Calculated properties

Q: What does r2SCAN+rVV10 give for SiH2Cl2/TiC(100), clean surface (0.82 intact molecules per nm²) (remark: at best metastable, as a reacted form is lower in r2SCAN+rVV10)?
A: The shortest bond from adsorbate Cl to surface Ti is 2.73 Å, the shortest bond from adsorbate H to surface Ti is 2.12 Å, the shortest bond from adsorbate Si to surface C is 1.83 Å, the largest change in Si-Cl bond length on adsorption is 0.126 Å and the largest change in Si-H bond length on adsorption is 0.095 Å.